At the r2SCAN level, the (101̄1) face of Zr₃Ru₄Sb (R3̄m) (terminated by half a plane of Sb over Ru) shows an E_vac − EF of 3.91 eV.
According to HSE06, the (1 1 1) face of Sr₂MnTiO₆ (Fm3̄m) (terminated by half a plane of Mn over SrO₃, from the bulk band edges) has an ionization potential of 5.04 eV.
At the r2SCAN level, the (0 1 0) face of EuNiSi₂ (Cmcm) (terminated by Ni over 2 Si and, on the other side, terminated by Eu over Si) shows an avg. surface energy γs of 1.68 J/m2 and an isotropic part of the mean tensile surface stress of 1.4 N/m.
At the r²SCAN with HSE06 band edges level, a P-on-Si substitution in forsterite (Mg₂SiO₄) shows an unpaired-spin count for q = +1 of 0.00, an unpaired-spin count for q = 0 of 1 and an unpaired-spin count for q = -1 of 0.00.